{"compound": "amorphous HfO2 with 6.7 OH per nm²", "system": "reaction O-H* + Hf(NMe2)4 → O-Hf(NMe2)3* + HNMe2 (Hf(NMe2)4 = tetrakis(dimethylamido)hafnium) at a full inhibitor layer of benzotriazole (bound by benzotriazole + OH* → C6H4N3* + H2O; 4.2 per nm²), less one molecule per cell,, 1.19 nm² cell, gas at 10 Pa", "method": "transition-state theory on optB88-vdW//r2SCAN+rVV10", "remark": "not checked against measurements; a lower path may exist; a surface atom is drawn up, over an unknown barrier; an unconfirmed saddle; one patch of a glass that a learned potential made; with estimated vibrations", "log₁₀ of the net reaction rate per surface site (s⁻¹) at 150 °C, side reactions ignored": -20.2, "log₁₀ of the net reaction rate per surface site (s⁻¹) at 250 °C, side reactions ignored": -17.4, "log₁₀ of the net reaction rate per surface site (s⁻¹) at 350 °C, side reactions ignored": -15.4}